First-principles data

According to HSE06, K2RbP (Fm-3m, #225) has a calculated band gap of 1.8 eV. According to r2SCAN, the 237Np Mössbauer spectrum of Sr2NpHfS6 (P21/c) has a Np isomer shift relative to NpAl2 of -4 mm/s. According to r2SCAN+rVV10, PuAgBa3S6 (R-3c, #167) has a main component V_zz of the EFG tensor at Ag of -2.07 ×10²¹ V/m², an asymmetry parameter η of the Ag EFG tensor of 0.00, a main component V_zz of the EFG tensor at Ba of -5.56 ×10²¹ V/m², an asymmetry parameter η of the Ba EFG tensor of 0.98, an absolute value of eQV_zz/h at the barium nucleus of 31.7 MHz and a highest NQR transition frequency for Ba of 18.2 MHz. At the r2SCAN level, BaFr2P2O6 (R-3m, #166) shows a mean atomic volume of 20 Å3/atom.